First-principles data

Within SevenNet-l3i5 (machine-learned potential), Mn2MgB2 (space group Cmmm) is found to have a bulk modulus of 124 GPa.